DFT results

formula; space group; system; functional; remark; equilibrium activation energy for diffusion by the Si vacancy mechanism, relative to its most stable site (Zr-rich limit) [eV]; Q (V_Si mechanism, equilibrium, Si-rich, from the most stable site) [eV]
zirconium disilicide; Cmcm; platinum impurity atoms dissolved, rich limits set by the pure elements or spontaneous vacancies, ignoring other compounds; RPBE on r2SCAN geometries; the same calculation in r2SCAN missed its lab check; 1.87; 2.70